Ni3GeS4 in Amm2 by PET-OMat-S (machine-learned potential) -> cell volume per atom 17.1 Å³/atom
RhPtAgAl in F-43m, under an applied pressure of 5 GPa by TM -> cell volume per atom 14.6 Å³/atom
ZnY in Pm-3m, with the lattice vectors of MgY by GGA-PBEsol -> calculated E_gap 0.00 eV [experimental value: unstrained ZnY (Pm-3m): band gap = 0 eV (a metal, no gap)]
BaSrMgLaTe4 in P2/m by MS0 -> N(E) within ~0.2 eV of EF 0.373 states/eV per atom
TiTa4Re5 in P4/mmm by DFT-LDA -> N(E) within ~0.2 eV of EF 0.493 states/eV per atom
Sr3CaAu6Ag2 in F222, at 1 GPa by DFT-LDA -> N(E) within ~0.4 eV of EF 0.342 states/eV per atom
NbPtSSe3 in P3m1 by HSE06+D3(BJ) -> calculated E_gap 0.00 eV
Co2Ni3Cu2Al7 in Amm2, under biaxial strain of -3% in the (010) plane by r²SCAN -> lattice parameter a 2.763 angstrom, lattice parameter b 4.145 angstrom, length of lattice vector c 27.79 angstrom, calculated density 6.363 g/cm3, nearest-neighbor distance averaged over all atoms 2.400 angstrom, min. Al–1NN distance 2.363 angstrom
Co2MnGa in P4/mmm, P4/mmm order with 33% unlike pairs by r²SCAN -> net magnetic moment μ 1.28 Bohr magnetons per atom [experimental value: Co2MnGa (cubic Heusler, Fm-3m): saturation moment per atom = 1.01 μB]
NpSb2 in P4/nmm by r²SCAN (remark: not the ground state) -> cell volume per atom 27.7 Å³/atom
Sr2CaMgCu4Sb4 in C2/m, under biaxial strain of -0.5% in the (001) plane by r²SCAN -> lattice parameter a 18.14 angstrom, lattice parameter b 4.427 angstrom, length of lattice vector c 7.742 angstrom, calculated density 5.763 g/cm3, nearest-neighbor distance averaged over all atoms 2.777 angstrom, min. Mg–1NN distance 2.996 angstrom
carbonyl sulfide in R3m by HSE06+D3 -> calculated minimum vertical band gap 6.371 eV, directionally averaged hole effective mass (harmonic mean) 4.116 m₀